Calculated properties

When atomic N adsorbed on TiN(111), with a full layer of NH in the places of the next N (coverage 1.08 per nm²) is calculated with vdW-DF2 (remark: an idealized termination; a bond of the surface opens), the shortest N_ads–Ti_surf bond distance is 2.04 Å.